Computed values

HSE06 gives Sc on Si's site in diamond cubic Si (Fd-3m) (charge 0, spin 1/2, about Cs symmetry, nucleus: Si with 3 Si at 2.32 Å and 1 Sc at 2.67 Å, with the most spin) (remark: sensitive to the k-mesh; rough, as it's sensitive to the k-mesh; the isotropic part lacks core polarization) a ²⁹Si HFC A_xx (principal value of smallest magnitude) of -28.7 MHz, a median-magnitude eigenvalue of A(²⁹Si) of -28.7 MHz and a largest-magnitude principal value of the ²⁹Si hyperfine tensor of -178 MHz.